Calculated properties

solid Fe(C10H14O2)(CO)3 (C10H14O2 has SMILES CC(=O)OC1=CC(C)(C)CC=C1) (molecular crystal, SG P-1, 2 f.u./primitive cell) was studied in rev-vdW-DF2 (remark: this method missed its lab check on differences between like compounds; this functional's sublimation energies depend on the pseudopotentials), where its magnitude of the static lattice energy (vibrations neglected) equals 107.8 kJ/mol, its solid-to-gas enthalpy change at 298 K equals 102.5 kJ/mol, its negative of the intermolecular contribution to the lattice energy (−U_inter) equals 111.8 kJ/mol and its intramolecular energy change on going from the crystal conformation to the relaxed gas-phase conformation equals -4.0 kJ/mol.